uranium nickel arsenide (U$_{3}$Ni$_{3}$As$_{4}$) (No. 220) by r²SCAN -> net spin moment 0.60 μB/atom
tungsten carbide (W$_{35}$C$_{37}$) (No. 187) by r²SCAN -> net spin moment 0.00 μB/atom
cadmium beryllium telluride (CdBeTe$_{2}$) (No. 33) by r²SCAN -> net spin moment 0.00 μB/atom
WAs$_{2}$O$_{7}$ (No. 14) by r2SCAN+U -> net spin moment 0.00 μB/atom
Cu2IrO3 (C2/m) by r²SCAN -> net spin moment 0.17 μB/atom
zirconium nickel silicide (ZrNi$_{2}$Si$_{2}$) (No. 139) by r²SCAN -> net spin moment 0.00 μB/atom
hafnium niobium oxide (HfNb$_{4}$O$_{8}$) (No. 64) by r²SCAN -> net spin moment 0.00 μB/atom
strontium niobium oxide (SrNb$_{6}$O$_{16}$) (No. 8) by r²SCAN -> net spin moment 0.00 μB/atom
titanium gold nitride (Ti$_{3}$Au$_{4}$N$_{2}$) (No. 164) by r²SCAN -> net spin moment 0.00 μB/atom
Sc$_{3}$Rb$_{4}$Sb$_{3}$Se$_{8}$ (No. 164) by r2SCAN+rVV10 -> net spin moment 0.00 μB/atom
MoV$_{6}$Se$_{11}$S$_{3}$ (No. 146) by r2SCAN+D4 (remark: the magnetic order is undecided) -> net spin moment 0.00 μB/atom
protactinium scandium carbide (PaSc$_{5}$C$_{5}$) (No. 8) by r²SCAN -> net spin moment 0.00 μB/atom
platinum telluride (Pt$_{3}$Te$_{7}$) (No. 147) by r2SCAN+rVV10 -> net spin moment 0.00 μB/atom
Ti2GeO6 (Ibam) by HSE06 -> net spin moment 0.00 μB/atom
N$_{2}$H$_{8}$CsAgZn$_{4}$F$_{12}$ (No. 6) by r²SCAN -> net spin moment 0.00 μB/atom
indium hafnium oxide (In$_{4}$Hf$_{3}$O$_{12}$) (No. 2) by r²SCAN -> net spin moment 0.00 μB/atom
Hf$_{5}$Sc$_{5}$C$_{2}$N$_{8}$ (No. 65) by r²SCAN -> net spin moment 0.00 μB/atom
lead sulfide (PbS) (No. 63) by optB86b-vdW -> net spin moment 0.00 μB/atom
Li2BeSiO4 (I-42m) by r2SCAN+rVV10 -> net spin moment 0.00 μB/atom
LaHfN2 (R-3m) by PBEsol -> net spin moment 0.00 μB/atom
niobium sulfide (Nb$_{2}$S$_{3}$) (No. 182) by r²SCAN -> net spin moment 0.00 μB/atom
RbNaTl2V2O7 (P3) by r²SCAN -> net spin moment 0.00 μB/atom
platinum tin oxide (PtSn$_{3}$O$_{8}$) (No. 31) by r2SCAN+rVV10 -> net spin moment 0.00 μB/atom
InOBr (No. 59) by rev-vdW-DF2 -> net spin moment 0.00 μB/atom
GaTeCl (No. 29) by HSE06+D3 -> net spin moment 0.00 μB/atom
FeAs3 (Im-3) by r²SCAN -> net spin moment 0.00 μB/atom
magnesium beryllium telluride (MgBe$_{3}$Te$_{4}$) (No. 31) by HSE06 -> net spin moment 0.00 μB/atom
TiSr$_{6}$Si$_{5}$O$_{18}$ (No. 5) by r2SCAN+rVV10 -> net spin moment 0.00 μB/atom
potassium neodymium cobalt silicide (KNd$_{2}$Co$_{2}$Si$_{2}$) (No. 139) by r2SCAN+rVV10 (remark: 4f moments left out; the magnetic order is undecided) -> net spin moment 0.16 μB/atom
Y-Pd-Hg compound YPd$_{5}$Hg$_{2}$ (No. 139) by r²SCAN -> net spin moment 0.00 μB/atom
MgPtB$_{2}$O$_{6}$ (No. 148) by r²SCAN -> net spin moment 0.00 μB/atom
titanium boride (Ti$_{2}$B) (No. 225) by r²SCAN (remark: the magnetic order is undecided) -> net spin moment 0.00 μB/atom